First-principles data

At the PBEsol (partly with r2SCAN force constants) + T-matrix level, Hf on Ge's site in diamond-cubic Ge in Fd-3m (neutral, Hf relaxed off the site, like an interstitial beside a vacancy) (remark: not checked against measurements; rough, as its electronic state depends on the k-points; the host's gap nearly or wholly closes in this functional; rough, as an atom is too loosely held to be harmonic; sensitive to a small gap between the defect's levels) shows a frequency of the lowest phonon-scattering resonance, sharp or broad, determined from scattering phase shifts of 0.63 THz. At the PBEsol (partly with r2SCAN force constants) + T-matrix level, vanadium on the Mg site in magnesia (MgO) in Fm-3m (charge +1, 2 unpaired electrons) (remark: not checked against measurements; the defect's scattering is probably a little low; a charged defect's resonance can depend on the cell's size; leaves out scattering by the defect's spin or reorientation; sensitive to a small gap between the defect's levels) shows a frequency of the lowest phonon-scattering resonance, sharp or broad, determined from scattering phase shifts of 11 THz. According to HSE06 (partly with r2SCAN force constants) + T-matrix, an interstitial C atom (C_{i}) in zinc-blende indium(III) phosphide in F-43m (neutral, 2 unpaired electrons) (remark: not checked against measurements; leaves out scattering by the defect's spin or reorientation; rough, as an atom is too loosely held to be harmonic) has a frequency of the lowest phonon-scattering resonance, sharp or broad, determined from scattering phase shifts of 1.5 THz. At the HSE06 (partly with r2SCAN force constants) + T-matrix level, B on the N site (B_{N}) in wurtzite aluminum nitride (charge +4, B relaxed off the site, like an interstitial beside a vacancy) (remark: not checked against measurements; the defect's scattering is probably a little low; a charged defect's resonance can depend on the cell's size) shows a frequency of the lowest phonon-scattering resonance, sharp or broad, determined from scattering phase shifts of 4.6 THz. At the PBEsol (partly with r2SCAN force constants) + T-matrix level, Re on Ga's site in wurtzite GaN in P63mc (charge +2, 2 unpaired electrons) (remark: not checked against measurements; the defect's scattering is probably a little low; a charged defect's resonance can depend on the cell's size; leaves out scattering by the defect's spin or reorientation; from a small supercell, whose images affect the defect strongly) shows a frequency of the lowest phonon-scattering resonance, sharp or broad, determined from scattering phase shifts of 2.7 THz. At the PBEsol (partly with r2SCAN force constants) + T-matrix level, Mg on the Si site (Mg_{Si}) in zinc-blende GeSi in F-43m (ordered model, charge -2) (remark: not checked against measurements; the change in the bonds probably reaches beyond the atoms calculated; the real, disordered material conducts heat much less well) shows a frequency of the lowest phonon-scattering resonance, sharp or broad, determined from scattering phase shifts of 1.9 THz. According to PBEsol (partly with r2SCAN force constants) + T-matrix, Sn on the C site (Sn_{C}) in 4H-silicon carbide (4H polytype, hexagonal (h) C site, charge +1, 1 unpaired electron) (remark: not checked against measurements; the defect's scattering is probably a little low; a charged defect's resonance can depend on the cell's size; leaves out scattering by the defect's spin or reorientation; rough, as its electronic state depends on the k-points; sensitive to a small gap between the defect's levels) has a frequency of the lowest phonon-scattering resonance, sharp or broad, determined from scattering phase shifts of 3.3 THz. At the HSE06 (partly with r2SCAN force constants) + T-matrix level, an interstitial O atom (O_{i}) in β-silicon nitride (neutral) (remark: not checked against measurements; this method makes the pure crystal's conductivity far too high) shows a frequency of the lowest phonon-scattering resonance, sharp or broad, determined from scattering phase shifts of 5.8 THz.